First-principles data

transfer of one hydrogen atom from adsorbed AlH(N(CH₃)₃) to the Al/Ir-terminated IrAl(110) surface (leaving adsorbed Al(N(CH₃)₃)) by RPBE//rev-vdW-DF2 (remark: a bond is so stretched that an adsorbate may be little more than its pieces) → activation barrier relative to the adsorbed reactant 0.05 eV
S at the Σ11 (113)[1-10] symmetric tilt grain boundary of fcc Rh, Γ = 1/0.84 atoms/nm² by DFT (PBEsol) (remark: the same calculation in r2SCAN missed its lab check) → solute segregation energy to the lowest-energy site from a substitutional site in bulk Rh (negative if bound) -0.68 eV